Calculated properties

A metal with a share of the trapped electrons at interstitial H (charge -1; with two electrons trapped on metals) in amorphous In-Ga-Zn oxide (In:Ga:Zn = 2:1:2) was studied in HSE06 ΔSCF on r2SCAN geometries (remark: not checked against measurements; a learned potential made the glass; most sites may ionize in a larger cell; most sites include a lasting rearrangement of the glass; most sites are probably less stable than at charge +1), where its Zn 2p binding energy shift scatter (1σ, 13 sites where the selected atom is Zn) equals 0.44 eV. Within r2SCAN ΔSCF, a metal with a share of the trapped electrons at interstitial H (charge -1; with two electrons trapped on metals) in amorphous Ga-Zn oxide (Ga:Zn = 2:1) (remark: not checked against measurements; a learned potential made the glass; some sites may ionize in a larger cell; some sites aren't minima in HSE06; most sites include a lasting rearrangement of the glass) is found to have a Zn 2p binding energy shift scatter (1σ, 21 sites where the selected atom is Zn) of 0.31 eV. Within HSE06 ΔSCF on r2SCAN geometries, the nearest metal to an H on metal at an O vacancy holding one H (charge +1) in amorphous indium zinc oxide with an atomic In:Zn ratio of 2:1 (remark: not checked against measurements; a learned potential made the glass; some sites include a lasting rearrangement of the glass) is found to have a Zn 2p binding energy shift scatter (1σ, 7 sites where the selected atom is Zn) of 0.27 eV. The metal atom (of those within 4 Å) whose 1s level changes most at interstitial H (charge +1) in amorphous phase of In-Ga-Zn-O with 3:1:2 cation stoichiometry was studied in HSE06 ΔSCF on r2SCAN geometries (remark: not checked against measurements; a learned potential made the glass; some sites include a lasting rearrangement of the glass), where its Zn 2p binding energy shift scatter (1σ, 11 sites where the selected atom is Zn) equals 0.35 eV.